Calculated properties

formula & space group & case & functional & total spin magnetic moment of the cell [μ_B] & max. atomic spin moment ms [μ_B] \\
\hline
NaVO2F2 & P21 & Pb_Na center, 1 in every 4 substituted & r²SCAN+rVV10 & 1 & 0.347 \\